Calculated properties

formula, space group, method, DOS near EF (about ±0.2 eV) [states/eV per atom]
orthorhombic Cd2SSnTe2, Imm2, PBEsol, 0.208